Simulation summary

According to r2SCAN+rVV10, a (11-2)-oriented Ca5Si2N6 surface [C2/c] has a surface energy of 1.27 J m⁻².